Q: What does r2SCAN+rVV10 give for K3Be2P2F (space group I4/mmm)?
A: The density is 2.29 g/cm³ and the cohesive energy is 3.42 eV/atom.

Q: What does r2SCAN+U+rVV10 give for LiMnTcBr6 (space group P312)?
A: The density is 4.58 g/cm³ and the energy above competing phases is 21 meV/atom.

Task: estimate the DFT (PBE) result for RbPt₂Se₃ (space group R3̄m, rhombohedral).
Answer: density 6.96 g/cm³ and cohesive energy 3.94 eV/atom

Q: What does r2SCAN+rVV10 give for LuWO₄Cl (space group P1̄, triclinic)?
A: The density is 6.58 g/cm³, the energy above competing phases is -7 meV/atom and the cohesive energy is 6.50 eV/atom.

Q: What does DFT (r2SCAN) give for caesium hexafluorosilicate (Cs₂SiF₆) (space group Fm3̄m, cubic)?
A: The density is 3.86 g/cm³, the energy above competing phases is -89 meV/atom and the cohesive energy is 4.69 eV/atom.

Q: What does DFT (r2SCAN) give for WBe6Al2C6 (space group R-3)?
A: The density is 5.07 g/cm³, the energy above competing phases is 164 meV/atom, the cohesive energy is 5.66 eV/atom and the states at Fermi level is 0.08 per eV per atom.

Q: What does DFT (r2SCAN) give for TaCoOsBe (space group F-43m)?
A: The density is 14.14 g/cm³, the cohesive energy is 6.39 eV/atom and the states at Fermi level is 0.04 per eV per atom.

Task: estimate the DFT (r2SCAN) result for Li2MnTeSe (space group I212121).
Answer: density 3.79 g/cm³ and cohesive energy 3.29 eV/atom

Q: What does r2SCAN+U+rVV10 give for Mn(OH)₃·H₂O (space group P2₁, monoclinic)?
A: The density is 2.83 g/cm³ and the energy above competing phases is 37 meV/atom.

Task: estimate the DFT (r2SCAN) result for ZrSnB₂ (space group P3m1, trigonal).
Answer: density 6.62 g/cm³, energy above competing phases 151 meV/atom, cohesive energy 5.98 eV/atom and states at Fermi level 0.16 per eV per atom

Q: What does DFT (r2SCAN) give for LiMgPdAs (space group P4/nmm, tetragonal) (NM calculation)?
A: The density is 5.62 g/cm³, the cohesive energy is 3.10 eV/atom and the states at Fermi level is 0.011 per eV per atom.

Task: estimate the DFT (r2SCAN) result for BeB₂Te₄ (space group I4̄, tetragonal) (NM calculation).
Answer: density 5.69 g/cm³ and cohesive energy 3.54 eV/atom

Q: What does r2SCAN+rVV10 give for AgAlCl₅ (space group C2/m, monoclinic)?
A: The density is 2.78 g/cm³, the energy above competing phases is 49 meV/atom and the cohesive energy is 3.18 eV/atom.

Experimentally, K2TiO3 (Cmcm) has a density of 3.1 g/cm³ (orthorhombic, 298 K).
Q: What does DFT (PBE) give for K2TiO3 (space group Cmcm)?
A: The density is 2.94 g/cm³, the energy above competing phases is 12 meV/atom and the cohesive energy is 5.16 eV/atom.

In experiments on Rb2PbO3 (Pnma), the density is 5.84 g/cm³ (single crystal, X-ray density, X-ray diffraction).
Q: What does DFT (r2SCAN) give for Rb₂PbO₃ (space group Cmc2₁, orthorhombic)?
A: The density is 5.77 g/cm³, the energy above competing phases is -43 meV/atom and the cohesive energy is 3.49 eV/atom.

Q: What does DFT (r2SCAN) give for CuSb₂As₂I (space group P1̄, triclinic)?
A: The density is 5.39 g/cm³, the energy above competing phases is 29 meV/atom and the cohesive energy is 2.72 eV/atom.